{"compound": "orthorhombic SrTcO3", "space_group": "#74", "system": "neutral oxygen vacancy (V_O) (4-fold site), calculated in a cell of 30 atoms", "method": "GGA-PBEsol", "electronic density of states near the Fermi level (within about 0.4 eV) [states/eV per atom]": 0.549}
{"compound": "L12 Pt3Al", "system": "tin substitutional on platinum (Sn_Pt), substituted fraction x = 1/24", "method": "optPBE-vdW", "electronic density of states near the Fermi level (within about 0.4 eV) [states/eV per atom]": 0.447}
{"compound": "trigonal V2W3CN4", "space_group": "#156", "system": "neutral carbon vacancy (Vac_C), calculated in a cell of 40 atoms", "method": "r²SCAN", "remark": "doubtful: the average over energy may be far from the value at the Fermi level itself, and can even change the other way", "electronic density of states near the Fermi level (within about 0.4 eV) [states/eV per atom]": 0.444}
{"compound": "monoclinic Au8Ag2InSn", "space_group": "#12", "method": "rSCAN", "electronic density of states near the Fermi level (within about 0.4 eV) [states/eV per atom]": 0.269}
{"compound": "Ag4Au4Al", "space_group": "Cm", "method": "HSE", "electronic density of states near the Fermi level (within about 0.4 eV) [states/eV per atom]": 0.246, "formation energy referenced to the I4/mmm phases of Ag8Al and Au8Al [meV per atom]": -49.12}
{"compound": "BaAuZn2Si", "space_group": "I4mm", "method": "r²SCAN", "electronic density of states near the Fermi level (within about 0.4 eV) [states/eV per atom]": 0.359}
{"compound": "monoclinic ZnSn4", "space_group": "#15", "method": "r²SCAN", "electronic density of states near the Fermi level (within about 0.4 eV) [states/eV per atom]": 0.459}
{"compound": "tetragonal BaCu2GaS4", "space_group": "#121", "method": "HISS", "electronic density of states near the Fermi level (within about 0.4 eV) [states/eV per atom]": 0.326}
{"compound": "rhombohedral MgSnIn4Se8", "space_group": "#160", "system": "neutral indium vacancy (V_In) (4-fold site), calculated in a cell of 28 atoms", "method": "r²SCAN", "electronic density of states near the Fermi level (within about 0.4 eV) [states/eV per atom]": 0.096}
{"compound": "rhombohedral Sn2Te3", "space_group": "#166", "system": "phosphorus substitutional on tellurium (P_Te) (3-fold site), substituted fraction x = 1/21", "method": "r²SCAN+rVV10", "remark": "doubtful", "electronic density of states near the Fermi level (within about 0.4 eV) [states/eV per atom]": 0.401}
{"compound": "Nb2C", "space_group": "Pnma", "system": "Pb substituting for Nb (site 2 of 2), 1 in 16", "method": "r²SCAN+SOC", "electronic density of states near the Fermi level (within about 0.4 eV) [states/eV per atom]": 0.394}
{"compound": "tetragonal Sc2MnRh5B2", "space_group": "#127", "method": "r²SCAN+rVV10", "remark": "not the ground state", "electronic density of states near the Fermi level (within about 0.4 eV) [states/eV per atom]": 0.358, "DOS spin polarization near EF [%]": 27.49, "maximum site-projected spin moment [μ_B]": 3.937}
{"compound": "HfTi5N5", "space_group": "C2/m", "system": "W substituting for Hf, 1 in 4", "method": "HSE", "electronic density of states near the Fermi level (within about 0.4 eV) [states/eV per atom]": 0.359}
{"compound": "tetragonal LaPd6Bi", "space_group": "#123", "system": "neutral lanthanum vacancy (V_La), calculated in a cell of 32 atoms", "method": "optB88-vdW", "electronic density of states near the Fermi level (within about 0.4 eV) [states/eV per atom]": 0.468}
{"compound": "tetragonal Rh4Ni", "space_group": "#87", "method": "GGA-PBEsol", "electronic density of states near the Fermi level (within about 0.4 eV) [states/eV per atom]": 1.497}
{"compound": "hexagonal YPtAs", "space_group": "#194", "system": "lanthanum substitutional on yttrium (La_Y) (site 1 of 2), substituted fraction x = 1/12", "method": "HSE", "electronic density of states near the Fermi level (within about 0.4 eV) [states/eV per atom]": 0.195}
{"compound": "trigonal Ni2Cu7", "space_group": "#162", "system": "neutral copper vacancy (V_Cu) (next to 10 Cu and 2 Ni), calculated in a cell of 27 atoms", "method": "LDA", "electronic density of states near the Fermi level (within about 0.4 eV) [states/eV per atom]": 0.608}
{"compound": "monoclinic Sc5S6", "space_group": "#12", "system": "indium substitutional on scandium (In_Sc) (site 3 of 3), substituted fraction x = 1/15", "method": "GAM", "electronic density of states near the Fermi level (within about 0.4 eV) [states/eV per atom]": 0.458}
{"compound": "tetragonal AuZn4Ga", "space_group": "#123", "system": "silicon substitutional on gallium (Si_Ga), substituted fraction x = 1/4", "method": "r²SCAN+D3(BJ)", "electronic density of states near the Fermi level (within about 0.4 eV) [states/eV per atom]": 0.230}
{"compound": "orthorhombic Zr2Ru3PdSi3", "space_group": "#38", "system": "neutral ruthenium vacancy (V_Ru) (site 2 of 2), calculated in a cell of 36 atoms", "method": "GGA-PBEsol", "electronic density of states near the Fermi level (within about 0.4 eV) [states/eV per atom]": 0.537}
{"compound": "AlB2-type MgB2", "space_group": "P6/mmm", "system": "Bi substituting for Mg, 1 in 8", "method": "LAK", "electronic density of states near the Fermi level (within about 0.4 eV) [states/eV per atom]": 0.196}
{"compound": "trigonal Ir2Pt", "space_group": "#164", "method": "vdW-DF2", "electronic density of states near the Fermi level (within about 0.4 eV) [states/eV per atom]": 1.194}
{"compound": "hexagonal Hf3Zr2Ge3", "space_group": "#193", "method": "HSE", "electronic density of states near the Fermi level (within about 0.4 eV) [states/eV per atom]": 0.375}
{"compound": "TiSn3NbS10", "space_group": "P3m1", "system": "neutral S vacancy (site 8 of 10), 45-atom cell", "method": "r²SCAN+D3(BJ)", "electronic density of states near the Fermi level (within about 0.4 eV) [states/eV per atom]": 0.293}